Computed values

crystal, system, theory, remark, result
N2H4(ads) on O-precovered Mo(110) with an O areal density of 8.0 × 10^14 cm⁻², slab area 1.12 × 10⁻¹⁴ cm² per cell, rev-vdW-DF2, -, Bader charge on the adsorbate (net) 0.20 e; ΔΦ_ads -1.31 eV; highest-frequency harmonic mode of the adsorbate 3366 cm^-1
BH2Cl adsorbate on Rh(211), -, detailed balance with unit sticking on rev-vdW-DF2, this method missed its lab check on binding energies, log10 of the rate constant for desorption in s⁻¹ at 200 °C -10.0; log10 of the rate constant for desorption in s⁻¹ at 300 °C -5.3; log10 of the rate constant for desorption in s⁻¹ at 400 °C -2.0
amorphous In-Ga-Zn oxide (In:Ga:Zn = 2:1:2), "O atom (bonded to 1 In and 3 Ga; 2.77 Å from the defect) at an O vacancy holding two H (charge +2; as one H on metal and a hydroxyl; the missing O was bonded to 2 In, 1 Ga and 1 Zn; nearest metals Zn at 1.9 Å, In at 2.2 Å, Ga at 2.4 Å, In at 2.6 Å and Zn at 3.2 Å)", DFT-r2SCAN, such values missed their lab check; a learned potential made the glass, ¹⁷O C_Q 1.69 MHz; asymmetry parameter of the nuclear quadrupole interaction 0.34
bare amorphous InGaZnO4 substrate, "surface O atom (bonded to Ga, and to Mo of the adsorbate; 0.2 Å below the adsorbate-free surface's top heavy atom) beside intact adsorbed MoF6, coverage = 0.86/nm2", PBEsol ΔSCF on r²SCAN+rVV10 geometries, "its lab check passed, but had no case like this; one small patch, and a learned potential made the glass; partly dissociated, with a bond stretched by over 18%; a bond of the surface opens; less sure, as electrons probably drifted into a level that the hole pulls down", O 1s XPS peak position on a binding-energy scale zeroed at the adsorbate-free surface's vacuum level and calibrated with one measured line 538.00 eV; O 1s binding energy shift relative to the substrate peak 1.91 eV